Computed values

r2SCAN ΔSCF on r2SCAN+rVV10 geometries run on Rh(111) (clean surface), surface Rh atom (bonded to 9 Rh, and to Si of the adsorbate; 0.1 Å above the adsorbate-free surface's top heavy atom) beside reacted SiMeCl3 (split into CH3Cl2Si (on Rh) and Cl (on Rh)), surface coverage 1.01 nm⁻² (remark: its lab check passed, but had no case like this; other products may be lower) finished: Fermi-referenced Rh 3d5/2 XPS binding energy calibrated to a single measured peak = 307.21 eV, rhodium 3d5/2 core-electron binding energy shift (ΔCEBE) from the same level in the substrate = -0.01 eV, Rh 3d5/2 XPS shift due to initial-state effects, measured from the substrate's own peak = -0.36 eV, Rh 3d5/2 final-state shift vs. the substrate line = 0.35 eV